BiGaPd6 (space group P4/mmm) / r2SCAN / ε″ (interband, 0.5 eV) 41 / ε″ (interband, 0.75 eV) 38 / ε″ (interband, 1 eV) 41 / ε″ (interband, 1.25 eV) 54 / ε″ (interband, 1.5 eV) 47 / ε″ (interband, 2 eV) 41